DFT results

GGA-PBEsol gives Al→Rh substitution (Al in place of Rh) at the Σ3 (112)[1-10] symmetric tilt GB in CsCl-structure RhAl (one antisite atom per 0.87 nm²) (remark: not checked against measurements) a segregation energy at the most stable site, relative to a substitutional site in bulk RhAl (negative = favorable segregation) of -1.26 eV.